Computed values

tetragonal AlMo4 (space group #87) was studied in PET-MAD-S 1.6 (machine-learned potential), where its Hill-averaged shear modulus GH equals 101.1 GPa, its aggregate Young's modulus Y (VRH) equals 257.8 GPa, its C11 equals 330.2 GPa, its C12 equals 113.3 GPa, its C13 equals 122.3 GPa and its C33 equals 340.9 GPa.
Within MACE-MPA-0 (machine-learned potential), rhombohedral CsCu4P3 (space group #166) is found to have a Hill-averaged shear modulus GH of 25.51 GPa, an aggregate Young's modulus Y (VRH) of 66.28 GPa, a C11 of 95.47 GPa, a C12 of 42.16 GPa, a C13 of 28.15 GPa and a C33 of 107.0 GPa.
triclinic NaCuHgHfSSe3 (space group #1) was studied in SevenNet-0 (machine-learned potential), where its Hill-averaged shear modulus GH equals 9.00 GPa, its aggregate Young's modulus Y (VRH) equals 24.98 GPa, its Poisson's ratio νH in the Hill approximation equals 0.388, its polycrystalline longitudinal sound velocity equals 2.973 km/s, its S-wave velocity of the polycrystalline material equals 1.274 km/s and its ΘD (elastic) equals 142.0 K.
Sn3PbS3Se (space group Cm) was studied in DFT (PBEsol), where its Hill-averaged shear modulus GH equals 31.13 GPa, its aggregate Young's modulus Y (VRH) equals 78.49 GPa, its max. Γ phonon freq. (computed cell) equals 211.4 1/cm, its Poisson's ratio νH in the Hill approximation equals 0.261, its polycrystalline longitudinal sound velocity equals 3.943 km/s and its S-wave velocity of the polycrystalline material equals 2.244 km/s.
BaSrGe (space group F-43m) was studied in DFT (PBEsol), where its Hill-averaged shear modulus GH equals 11.66 GPa, its aggregate Young's modulus Y (VRH) equals 30.34 GPa, its C11 equals 51.83 GPa, its C12 equals 12.26 GPa, its C44 equals 8.06 GPa and its Poisson's ratio νH in the Hill approximation equals 0.301.
Within PET-OMat-S (machine-learned potential), hexagonal Ni3InSn2 (space group #191) is found to have a Hill-averaged shear modulus GH of 49.71 GPa, an aggregate Young's modulus Y (VRH) of 130.1 GPa, a C11 of 174.5 GPa, a C12 of 93.90 GPa, a C13 of 67.89 GPa and a C33 of 212.9 GPa.
Within PET-OMat-S+D3(BJ) (machine-learned potential), monoclinic In2S2BrI (space group #8) is found to have a Hill-averaged shear modulus GH of 8.80 GPa, an aggregate Young's modulus Y (VRH) of 22.90 GPa and a Poisson's ratio νH in the Hill approximation of 0.302.
Within PET-OMat-S (machine-learned potential), tetragonal AgCuZnSiSe4 (space group #82) is found to have a Hill-averaged shear modulus GH of 21.66 GPa, an aggregate Young's modulus Y (VRH) of 57.62 GPa, a C11 of 75.26 GPa, a C12 of 44.01 GPa, a C13 of 48.48 GPa and a C33 of 76.06 GPa.
Within SevenNet-0 (machine-learned potential), rhombohedral ordered PbSe0.2Te0.8 (space group #166) is found to have a Hill-averaged shear modulus GH of 20.71 GPa, an aggregate Young's modulus Y (VRH) of 52.69 GPa, a C11 of 64.77 GPa, a C12 of 20.33 GPa, a C13 of 30.52 GPa and a C33 of 54.77 GPa.
PbGeSi6 (space group Cm) was studied in MACE-MPA-0 (machine-learned potential), where its Hill-averaged shear modulus GH equals 34.44 GPa, its aggregate Young's modulus Y (VRH) equals 89.17 GPa, its Poisson's ratio νH in the Hill approximation equals 0.295, its polycrystalline longitudinal sound velocity equals 5.393 km/s, its S-wave velocity of the polycrystalline material equals 2.910 km/s and its ΘD (elastic) equals 340.6 K.
Within rVV10, monoclinic ordered GeSe0.5S0.5 (space group #8) (remark: doubtful: it relaxed to a cell whose proportions differ from the given one's by over 8%) is found to have a Hill-averaged shear modulus GH of 18.53 GPa, an aggregate Young's modulus Y (VRH) of 46.43 GPa, a max. Γ phonon freq. (computed cell) of 293.2 1/cm, an excess enthalpy over a mechanical mixture of R-3m GeSe and R-3m GeS of 1.443 meV atom⁻¹ and a Poisson's ratio νH in the Hill approximation of 0.253.
strontium acetylide-II was studied in DFT (PBEsol), where its Hill-averaged shear modulus GH equals 14.07 GPa, its aggregate Young's modulus Y (VRH) equals 38.42 GPa, its Poisson's ratio νH in the Hill approximation equals 0.365, its polycrystalline longitudinal sound velocity equals 4.485 km/s and its S-wave velocity of the polycrystalline material equals 2.065 km/s.
Within PET-MAD-S 1.6 (machine-learned potential), trigonal Zr6CN5 (space group #162) is found to have a Hill-averaged shear modulus GH of 157.2 GPa, an aggregate Young's modulus Y (VRH) of 386.6 GPa, a C11 of 462.5 GPa, a C12 of 115.1 GPa, a C13 of 117.8 GPa and a C33 of 517.5 GPa.
Within MACE-MPA-0 (machine-learned potential), CdHg2ZnTeS3 (space group Amm2) is found to have a Hill-averaged shear modulus GH of 14.84 GPa, an aggregate Young's modulus Y (VRH) of 40.11 GPa, a max. Γ phonon freq. (computed cell) of 247.8 1/cm, an excess enthalpy over a mechanical mixture of Amm2 CdHg2ZnTe4 and Amm2 CdHg2ZnS4 of 14.77 meV atom⁻¹, a Poisson's ratio νH in the Hill approximation of 0.352 and a polycrystalline longitudinal sound velocity of 3.270 km/s.
Li2TlAsI6 (space group R-3) was studied in MACE-MPA-0 (machine-learned potential), where its Hill-averaged shear modulus GH equals 5.88 GPa, its aggregate Young's modulus Y (VRH) equals 14.86 GPa, its C11 equals 25.14 GPa, its C12 equals 7.80 GPa, its C13 equals 5.31 GPa and its C33 equals 13.10 GPa.
Within PET-MAD-S 1.6 (machine-learned potential), orthorhombic Ti2NbAl3 (space group #65) is found to have a Hill-averaged shear modulus GH of 51.07 GPa, an aggregate Young's modulus Y (VRH) of 134.0 GPa, a Poisson's ratio νH in the Hill approximation of 0.312, a polycrystalline longitudinal sound velocity of 6.379 km/s, a S-wave velocity of the polycrystalline material of 3.337 km/s and a ΘD (elastic) of 438.6 K.
CdGePAs (space group I212121) was studied in DFT (PBEsol), where its Hill-averaged shear modulus GH equals 32.58 GPa, its aggregate Young's modulus Y (VRH) equals 84.08 GPa, its Poisson's ratio νH in the Hill approximation equals 0.290, its polycrystalline longitudinal sound velocity equals 4.636 km/s and its S-wave velocity of the polycrystalline material equals 2.520 km/s.
Within PET-OMat-S (machine-learned potential), Hf3Ru2Co (space group P4/mmm) is found to have a Hill-averaged shear modulus GH of 80.22 GPa, an aggregate Young's modulus Y (VRH) of 209.0 GPa, a C11 of 326.6 GPa, a C12 of 107.1 GPa, a C13 of 112.3 GPa and a C33 of 275.0 GPa.
Within PET-MAD-S 1.6 (machine-learned potential), MgZnSe2 (space group R-3m) is found to have a Hill-averaged shear modulus GH of 31.52 GPa, an aggregate Young's modulus Y (VRH) of 82.42 GPa, a C11 of 120.8 GPa, a C12 of 51.88 GPa, a C13 of 41.67 GPa and a C33 of 130.1 GPa.
Within DFT (PBEsol), Ba2Y2O5 (space group C2/m) is found to have a Hill-averaged shear modulus GH of 43.81 GPa, an aggregate Young's modulus Y (VRH) of 115.8 GPa, a Poisson's ratio νH in the Hill approximation of 0.322, a polycrystalline longitudinal sound velocity of 5.362 km/s and a S-wave velocity of the polycrystalline material of 2.749 km/s.
ZrTiBSe (space group R3m) was studied in PET-OMat-S (machine-learned potential), where its Hill-averaged shear modulus GH equals 85.53 GPa, its aggregate Young's modulus Y (VRH) equals 210.5 GPa, its C11 equals 221.3 GPa, its C12 equals 64.33 GPa, its C13 equals 94.74 GPa and its C33 equals 226.2 GPa.
Within DFT (PBEsol), trigonal MgCd2Zn5Se8 (space group #156) is found to have a Hill-averaged shear modulus GH of 21.09 GPa, an aggregate Young's modulus Y (VRH) of 56.40 GPa, a C11 of 86.23 GPa, a C12 of 44.75 GPa and a C13 of 37.70 GPa.
Within PET-OMat-S (machine-learned potential), BaSr2S3 (space group Immm) is found to have a Hill-averaged shear modulus GH of 15.96 GPa, an aggregate Young's modulus Y (VRH) of 42.03 GPa, a Poisson's ratio νH in the Hill approximation of 0.317, a polycrystalline longitudinal sound velocity of 4.066 km/s, a S-wave velocity of the polycrystalline material of 2.107 km/s and a ΘD (elastic) of 222.4 K.
Within PET-OMAD-S (machine-learned potential), tetragonal Cu2CaGeS4 (space group #121) is found to have a Hill-averaged shear modulus GH of 19.44 GPa, an aggregate Young's modulus Y (VRH) of 52.93 GPa, a C11 of 109.9 GPa, a C12 of 70.07 GPa, a C13 of 56.91 GPa and a C33 of 55.58 GPa.
monoclinic Mg2Zn3CdSe2Te4 (space group #5) was studied in PET-OMat-S (machine-learned potential), where its Hill-averaged shear modulus GH equals 17.91 GPa, its aggregate Young's modulus Y (VRH) equals 46.96 GPa, its max. Γ phonon freq. (computed cell) equals 272.5 1/cm, its excess enthalpy over a mechanical mixture of Imm2 MgZn2SeTe2 and Imm2 MgCd2SeTe2 equals 4.673 meV atom⁻¹, its Poisson's ratio νH in the Hill approximation equals 0.311 and its polycrystalline longitudinal sound velocity equals 3.708 km/s.
Within PET-MAD-S 1.6 (machine-learned potential), trigonal PdIr2Si2 (space group #164) is found to have a Hill-averaged shear modulus GH of 65.46 GPa, an aggregate Young's modulus Y (VRH) of 176.6 GPa, a C11 of 302.4 GPa, a C12 of 153.1 GPa, a C13 of 148.0 GPa and a C33 of 256.8 GPa.
monoclinic Ba4PN (space group #10) was studied in MACE-MPA-0 (machine-learned potential), where its Hill-averaged shear modulus GH equals 5.89 GPa, its aggregate Young's modulus Y (VRH) equals 15.71 GPa, its Poisson's ratio νH in the Hill approximation equals 0.334, its polycrystalline longitudinal sound velocity equals 2.467 km/s, its S-wave velocity of the polycrystalline material equals 1.231 km/s and its ΘD (elastic) equals 118.0 K.
Within EAM (force field), CoCuAu8 (space group Cmmm) (remark: not the ground state) is found to have a Hill-averaged shear modulus GH of 33.36 GPa, an aggregate Young's modulus Y (VRH) of 93.66 GPa, a Poisson's ratio νH in the Hill approximation of 0.404, a polycrystalline longitudinal sound velocity of 3.408 km/s, a S-wave velocity of the polycrystalline material of 1.369 km/s and a ΘD (elastic) of 183.8 K.
tetragonal TaIr (space group #123) was studied in PET-OMat-S (machine-learned potential), where its Hill-averaged shear modulus GH equals 99.83 GPa, its aggregate Young's modulus Y (VRH) equals 265.6 GPa, its C11 equals 408.1 GPa, its C12 equals 171.7 GPa, its C13 equals 187.6 GPa and its C33 equals 441.2 GPa.
WTiSiC3 (space group P3m1) was studied in MACE-MPA-0 (machine-learned potential), where its Hill-averaged shear modulus GH equals 61.03 GPa, its aggregate Young's modulus Y (VRH) equals 164.5 GPa, its C11 equals 283.3 GPa, its C12 equals 122.3 GPa, its C13 equals 119.9 GPa and its C33 equals 332.3 GPa.
tetragonal In4GaAs4Sb (space group #119) was studied in PET-OMAD-S (machine-learned potential), where its Hill-averaged shear modulus GH equals 24.03 GPa, its aggregate Young's modulus Y (VRH) equals 62.51 GPa, its C11 equals 89.22 GPa, its C12 equals 25.91 GPa, its C13 equals 42.03 GPa and its C33 equals 71.76 GPa.
orthorhombic Al2PTaO8 (space group #65) was studied in SevenNet-l3i5 (machine-learned potential), where its Hill-averaged shear modulus GH equals 132.1 GPa, its aggregate Young's modulus Y (VRH) equals 326.9 GPa, its Poisson's ratio νH in the Hill approximation equals 0.237, its polycrystalline longitudinal sound velocity equals 8.123 km/s, its S-wave velocity of the polycrystalline material equals 4.768 km/s and its ΘD (elastic) equals 746.2 K.